{"formula": "cubic Li8NNaSe3", "sg": "Pm-3m", "xc": "DFT-r2SCAN", "average atomic basin volume of sodium from Bader analysis [Å3]": 8.2, "average atomic basin volume of lithium from Bader analysis [Å3]": 3.6, "average atomic basin volume of nitrogen from Bader analysis [Å3]": 31.1, "average atomic basin volume of selenium from Bader analysis [Å3]": 42.1}
{"formula": "rhombohedral Ag2Cl6SnZn", "sg": "R3", "xc": "DFT-r2SCAN", "average atomic basin volume of silver from Bader analysis [Å3]": 20.4, "average atomic basin volume of zinc from Bader analysis [Å3]": 10.6, "average atomic basin volume of tin from Bader analysis [Å3]": 22.2, "average atomic basin volume of chlorine from Bader analysis [Å3]": 27.9}
{"formula": "Sm2Ti2O7", "sg": "Fd-3m", "xc": "DFT-r2SCAN", "average atomic basin volume of samarium from Bader analysis [Å3]": 14.8, "average atomic basin volume of titanium from Bader analysis [Å3]": 6.9, "average atomic basin volume of oxygen from Bader analysis [Å3]": 12.9}
{"formula": "monoclinic lanthanum tantalum oxynitride (LaTaON2)", "sg": "P21/c", "xc": "DFT-r2SCAN", "average atomic basin volume of lanthanum from Bader analysis [Å3]": 18.0, "average atomic basin volume of tantalum from Bader analysis [Å3]": 9.5, "average atomic basin volume of oxygen from Bader analysis [Å3]": 12.0, "average atomic basin volume of nitrogen from Bader analysis [Å3]": 13.4}
{"formula": "RbMnAs2O7", "sg": "P-1", "xc": "r²SCAN+U", "average atomic basin volume of rubidium from Bader analysis [Å3]": 26.3, "average atomic basin volume of manganese from Bader analysis [Å3]": 7.9, "average atomic basin volume of arsenic from Bader analysis [Å3]": 7.9, "average atomic basin volume of oxygen from Bader analysis [Å3]": 16.1}
{"formula": "cubic BaF7Ta", "sg": "Pa-3", "xc": "DFT-r2SCAN", "average atomic basin volume of barium from Bader analysis [Å3]": 22.8, "average atomic basin volume of tantalum from Bader analysis [Å3]": 8.5, "average atomic basin volume of fluorine from Bader analysis [Å3]": 12.9}
{"formula": "monoclinic Bi5La6Se", "sg": "C2/m", "xc": "r²SCAN+rVV10", "average atomic basin volume of lanthanum from Bader analysis [Å3]": 25.0, "average atomic basin volume of bismuth from Bader analysis [Å3]": 46.4, "average atomic basin volume of selenium from Bader analysis [Å3]": 37.5}
{"formula": "orthorhombic BaMg6Sr", "sg": "Amm2", "xc": "DFT-r2SCAN", "average atomic basin volume of barium from Bader analysis [Å3]": 33.2, "average atomic basin volume of strontium from Bader analysis [Å3]": 24.6, "average atomic basin volume of magnesium from Bader analysis [Å3]": 33.1}
{"formula": "hexagonal C2GeMo4Sn", "sg": "P-6m2", "xc": "DFT-r2SCAN", "average atomic basin volume of molybdenum from Bader analysis [Å3]": 13.6, "average atomic basin volume of tin from Bader analysis [Å3]": 21.5, "average atomic basin volume of germanium from Bader analysis [Å3]": 17.1, "average atomic basin volume of carbon from Bader analysis [Å3]": 9.6}
{"formula": "tetragonal AtCl4Rb", "sg": "I4/mcm", "xc": "r²SCAN+rVV10", "average atomic basin volume of rubidium from Bader analysis [Å3]": 26.6, "average atomic basin volume of astatine from Bader analysis [Å3]": 30.0, "average atomic basin volume of chlorine from Bader analysis [Å3]": 34.2}
{"formula": "triclinic C38H16Cl8O4S4", "sg": "P-1", "xc": "r²SCAN+rVV10", "average atomic basin volume of carbon from Bader analysis [Å3]": 9.9, "average atomic basin volume of hydrogen from Bader analysis [Å3]": 5.8, "average atomic basin volume of oxygen from Bader analysis [Å3]": 16.6, "average atomic basin volume of sulfur from Bader analysis [Å3]": 24.0, "average atomic basin volume of chlorine from Bader analysis [Å3]": 28.7}
{"formula": "monoclinic AsO9P3", "sg": "Cc", "xc": "DFT-r2SCAN", "average atomic basin volume of arsenic from Bader analysis [Å3]": 12.3, "average atomic basin volume of phosphorus from Bader analysis [Å3]": 2.9, "average atomic basin volume of oxygen from Bader analysis [Å3]": 16.1}
{"formula": "Ti3Ga7", "sg": "C2/m", "xc": "DFT-r2SCAN", "average atomic basin volume of titanium from Bader analysis [Å3]": 11.3, "average atomic basin volume of gallium from Bader analysis [Å3]": 17.2}
{"formula": "orthorhombic Ga5Mg2Zn4", "sg": "Immm", "xc": "DFT-r2SCAN", "average atomic basin volume of magnesium from Bader analysis [Å3]": 7.0, "average atomic basin volume of zinc from Bader analysis [Å3]": 19.3, "average atomic basin volume of gallium from Bader analysis [Å3]": 19.6}
{"formula": "tetragonal KLiSn", "sg": "I4/mmm", "xc": "DFT-r2SCAN", "average atomic basin volume of potassium from Bader analysis [Å3]": 26.8, "average atomic basin volume of lithium from Bader analysis [Å3]": 4.6, "average atomic basin volume of tin from Bader analysis [Å3]": 67.2}
{"formula": "Zr6Ir7Al16", "sg": "Fm-3m", "xc": "DFT-r2SCAN", "average atomic basin volume of zirconium from Bader analysis [Å3]": 15.9, "average atomic basin volume of iridium from Bader analysis [Å3]": 35.9, "average atomic basin volume of aluminum from Bader analysis [Å3]": 7.3}
{"formula": "K3MgV2F9", "sg": "P-3m1", "xc": "r²SCAN+U", "average atomic basin volume of potassium from Bader analysis [Å3]": 17.9, "average atomic basin volume of magnesium from Bader analysis [Å3]": 4.4, "average atomic basin volume of vanadium from Bader analysis [Å3]": 9.9, "average atomic basin volume of fluorine from Bader analysis [Å3]": 14.0}
{"formula": "tetragonal GeInK", "sg": "P4/nmm", "xc": "DFT-r2SCAN", "average atomic basin volume of potassium from Bader analysis [Å3]": 24.1, "average atomic basin volume of indium from Bader analysis [Å3]": 24.9, "average atomic basin volume of germanium from Bader analysis [Å3]": 38.6}
{"formula": "triclinic Au8In2Sb", "sg": "P-1", "xc": "DFT-r2SCAN", "average atomic basin volume of gold from Bader analysis [Å3]": 21.2, "average atomic basin volume of indium from Bader analysis [Å3]": 17.8, "average atomic basin volume of antimony from Bader analysis [Å3]": 20.4}
{"formula": "MnCoNi2", "sg": "P4/mmm", "xc": "DFT-r2SCAN", "average atomic basin volume of manganese from Bader analysis [Å3]": 10.3, "average atomic basin volume of cobalt from Bader analysis [Å3]": 11.4, "average atomic basin volume of nickel from Bader analysis [Å3]": 12.0}
{"formula": "rhombohedral La2STe", "sg": "R-3m", "xc": "r²SCAN+rVV10", "average atomic basin volume of lanthanum from Bader analysis [Å3]": 23.8, "average atomic basin volume of tellurium from Bader analysis [Å3]": 41.2, "average atomic basin volume of sulfur from Bader analysis [Å3]": 28.4}
{"formula": "CsNbOBr4", "sg": "C2", "xc": "r²SCAN+rVV10", "average atomic basin volume of cesium from Bader analysis [Å3]": 35.7, "average atomic basin volume of niobium from Bader analysis [Å3]": 11.4, "average atomic basin volume of oxygen from Bader analysis [Å3]": 15.4, "average atomic basin volume of bromine from Bader analysis [Å3]": 35.9}
{"formula": "hexagonal CaCu2Ga3", "sg": "P6/mmm", "xc": "DFT-r2SCAN", "average atomic basin volume of calcium from Bader analysis [Å3]": 13.8, "average atomic basin volume of copper from Bader analysis [Å3]": 15.3, "average atomic basin volume of gallium from Bader analysis [Å3]": 18.3}
{"formula": "Sc5W2C7", "sg": "Cmmm", "xc": "DFT-r2SCAN", "average atomic basin volume of scandium from Bader analysis [Å3]": 10.1, "average atomic basin volume of tungsten from Bader analysis [Å3]": 16.8, "average atomic basin volume of carbon from Bader analysis [Å3]": 13.1}